DFT results

α-Al2O3 (R-3c), interstitial W, net spin 0 μB at charge 0 and 1 μB at charge -1 by r2SCAN (remark: a lower electronic state was found; one charge is never the lowest (negative U); from an extrapolated curve; such values missed their lab check) -> Franck–Condon shift dFC in charge state -1, from the geometry of charge state 0 2.44 eV
4H-SiC (P6_3mc, no. 186), As interstitial defect, 4H, q = +5 by PBEsol (remark: from a small supercell, whose images affect the defect strongly) -> dNN(As–C) 1.91 Å, As–C stretching force constant for the nearest C atom 13.2 eV/Å², interatomic distance r between As and its 2nd–4th closest C atoms 1.92 Å, k_stretch(As–C) for the 2nd–4th closest C atoms to As 11.5 eV/Å²
N(CH3)2-precovered (3.9 nm⁻²), Si-terminated NbSi2(10-12) with adsorbed SiH3CH3, 1.53 nm² surface supercell by r²SCAN+rVV10//rev-vdW-DF2 (remark: the same calculation in rev-vdW-DF2 missed its lab check on clean surfaces; an adsorbed state may be short-lived) -> adsorption energy (negative values indicate binding) -0.30 eV
the reactant complex of the gas-phase protolysis RhF6 + CH3C(O)OH → Rh(CH3C(O)O)F5 + HF, quartet by ωB97X-D3(BJ) -> S − S(separated reactants) at 298 K and 1 bar -134.9 J/(mol K), net Hirshfeld charge on the first reactant moiety -0.48 e, total spin population on the atoms of the first reactant 2.00
P substituting for Al at the Σ5 (210)[001] symmetric tilt grain boundary in CsCl-type NiAl, 1.36 solute atoms per nm² by r²SCAN + Landauer transport (remark: this method missed its lab check on pure metals' clean boundaries; may not be converged) -> ΔRA relative to the clean boundary 0.019 fΩ m², specific resistance 0.836 fΩ m², mean probability of electron backscattering at the interface 45.9 %, Landauer G/A 0.5497 ×10¹⁵ S/m²
a shorted capacitor of wurtzite Al0.67Sc0.33N (0001) between Ti-ended TiN(111) electrodes, 8 cation planes thick, ordered alloy with zigzag chains of the rarer cation, rock-salt TiN strained to fit the film, abrupt single-domain model, with Ru in place of the metal of the electrode's first plane at its top interface, polarized away from the top interface by PBEsol on r²SCAN+rVV10 geometries (remark: not checked against measurements; the electrode is strained by up to 5.6%; an electrode reconstructed) -> top-interface electron barrier change from the unmodified interface 0.84 eV
TiSi2 (Cmcm, no. 63), C49 structure, axes a < c < b, shear on (010) along [001], all other stresses relaxed by r2SCAN (remark: not checked against measurements) -> engineering shear strain γm corresponding to the stress maximum 18.5 %
InGaZnO4 (R3m) with Ta on 4% of the In sites (4.9×10²⁰ cm⁻³), crystal with Ga and Zn in separate layers, periodic array of neutral dopants, at the undoped r2SCAN lattice, no spin-orbit coupling by LAK on r²SCAN geometries (remark: not checked against measurements) -> calculated band gap of the pristine host 1.980 eV